[HSE06] AgBaS2ScSe (space group Cmcm, #63), Mg_Ag defect, on 1 of 6 sublattice sites (remark: doubtful: it includes the strain energy of another functional's geometry): substitutional energy = -1.01 eV
[SevenNet-0 (machine-learned potential)] ordered HgS0.75Se0.25 (space group P3m1, #156), Cl_Se defect (site 2 of 2), on 1 of 6 sublattice sites: substitutional energy = -0.87 eV
[SevenNet-l3i5+D3(BJ) (machine-learned potential)] Ag2Bi2O2SSe (space group P4mm, #99), Pb_Bi defect (site 2 of 2), on 1 of 8 sublattice sites: substitutional energy = 0.21 eV
[r²SCAN] B2NP (space group Pmc2_1, #26), S_P defect, on 1 of 16 sublattice sites: substitutional energy = 1.65 eV
[r²SCAN] AlMg4Pt5 (space group P4/mmm, #123), Ga_Al defect, on 1 of 4 sublattice sites: substitutional energy = 1.04 eV
[PBEsol] AgCuS (space group Cmcm, #63), Se_S defect, on 1 of 8 sublattice sites: substitutional energy = 0.29 eV
[r2SCAN+rVV10] V2CrMn (space group P4/mmm), Zn substituting for Mn, 1 in 8: substitutional energy = 0.94 eV
[PBEsol] PdSe2 (space group Pa-3, #205), Be_Pd defect, on 1 of 16 sublattice sites: substitutional energy = 0.22 eV
[PBEsol] B2InO6Sr (space group R-3, #148), Al_B defect, on 1 of 8 sublattice sites: substitutional energy = -0.16 eV
[MACE-MPA-0 (machine-learned potential)] Co2AuS4 (space group I41/amd), Mn substituting for Au, 1 in 4: substitutional energy = -1.60 eV
[r²SCAN] Al2B3N6Sc (space group Cm, #8), Zn_Al defect (site 2 of 2), on 1 of 6 sublattice sites: substitutional energy = 3.93 eV
[r²SCAN] HfSeTe (space group P3m1, #156), Br_Se defect (site 1 of 4), on 1 of 16 sublattice sites (remark: doubtful: it includes the strain energy of another functional's geometry): substitutional energy = 0.27 eV
[HSE06] α-quartz GeO2 (space group P3_121, #152), W_Ge defect, on 1 of 9 sublattice sites: substitutional energy = 1.76 eV
[rVV10] B2V3 (space group P4/mbm, #127), In_V defect (6-fold site), on 1 of 18 sublattice sites (remark: doubtful: it includes the strain energy of another functional's geometry): substitutional energy = 5.16 eV
[r²SCAN] MoSe4Sn, Cl_Se defect (next to 2 Mo and 1 Sn) in a sheet, on 1 of 24 sublattice sites: substitutional energy = -0.91 eV
[HSE06] ordered Mg0.75Hg0.25S (space group Cmmm, #65), N_S defect (next to 2 Hg and 4 Mg), on 1 of 16 sublattice sites (remark: doubtful: it includes the strain energy of another functional's geometry): substitutional energy = 3.82 eV
[PET-OMAD-S (machine-learned potential)] Ba2Nb5O9 (space group P4/mmm, #123), Ta_Nb defect (5-fold site), on 1 of 10 sublattice sites: substitutional energy = -0.14 eV
[PET-OMat-S (machine-learned potential)] Ba2O6RuTi (space group Cmmm, #65), La_Ba defect, on 1 of 6 sublattice sites: substitutional energy = -2.10 eV
[r²SCAN] ordered Hg0.25Zn0.75Te (space group Pmn2_1, #31), Ga_Hg defect, on 1 of 4 sublattice sites (remark: doubtful): substitutional energy = 0.49 eV
[vdW-DF-cx] Ba2SrO3 (space group Fddd), Cl substituting for O (site 1 of 2), 1 in 12 (remark: doubtful: it includes the strain energy of another functional's geometry): substitutional energy = 2.10 eV
[BEEF-vdW] ordered Ta1.5Nb1.5WC2 (space group P3m1, #156), P_C defect (next to 3 Nb and 3 W), on 1 of 16 sublattice sites (remark: doubtful: it includes the strain energy of another functional's geometry): substitutional energy = 1.81 eV
[MACE-MPA-0+D3(BJ) (machine-learned potential)] Cd3Se2Te (space group P31m, #157), Ga_Cd defect (next to 4 Se), on 1 of 18 sublattice sites: substitutional energy = 0.56 eV
[MACE-MPA-0 (machine-learned potential)] Mo2ReS8Zr (space group Pmm2, #25), Fe_Mo defect (site 2 of 2), on 1 of 4 sublattice sites (remark: doubtful: it includes the strain energy of another functional's geometry): substitutional energy = 2.06 eV
[PET-MAD-S 1.6 (machine-learned potential)] GaNiPd (space group P4/nmm, #129), Ge_Ga defect, on 1 of 8 sublattice sites: substitutional energy = -0.04 eV
[HSE06] AlB3P3As (space group Pm), Si substituting for As, 1 in 8 (remark: doubtful: it includes the strain energy of another functional's geometry): substitutional energy = 1.12 eV
[MACE-MPA-0 (machine-learned potential)] ordered Mg0.25Hg0.25Zn0.5Se (space group I-42m, #121), Cu_Zn defect, on 1 of 8 sublattice sites: substitutional energy = 1.17 eV
[PET-MAD-S 1.6 (machine-learned potential)] La2P4Rh3Zn (space group P-4m2, #115), In_Zn defect, on 1 of 4 sublattice sites: substitutional energy = 0.85 eV
[r²SCAN] CuHfZn (space group P31m, #157), Pd_Cu defect (next to 6 Hf and 3 Zn), on 1 of 9 sublattice sites: substitutional energy = -0.88 eV
[r2SCAN+D3(BJ)-ATM] O4Y2Zn (space group C2/m, #12), Bi_Y defect (site 2 of 2), on 1 of 8 sublattice sites (remark: doubtful: it includes the strain energy of another functional's geometry): substitutional energy = 7.01 eV
[SCAN] β-Mn-type Al2CMo3, Cd_Mo defect, on 1 of 12 sublattice sites (remark: doubtful: it includes the strain energy of another functional's geometry): substitutional energy = 2.04 eV
[HSE06] AlB2-type B2Y (space group P6/mmm, #191), Lu_Y defect, on 1 of 8 sublattice sites (remark: doubtful: it includes the strain energy of another functional's geometry): substitutional energy = -0.19 eV
[LDA] Br2F12Pb7 (space group P-6, #174), Sn_Pb defect (4-fold site), on 1 of 14 sublattice sites: substitutional energy = 0.36 eV